Simulation summary

crystal	system	method	remark	E_bind (E_F at Si VBM, relative to interstitial H at 8.6 Å depth in Si, positive = bound) [eV]	BE vs. interstitial H at depth 8.6 Å in Si (E_F at Si midgap, positive = bound) [eV]	binding energy relative to interstitial H at a depth of 8.6 Å in the Si (positive if bound) with the Fermi level at the Si conduction band minimum [eV]
N on Si's site with added H near the interface of nitrided SiO2 on Si(001)	4.2 Å on the silicon side of interface no. 1	HSE	one site in one model; not checked against measurements	1.73	2.35	2.05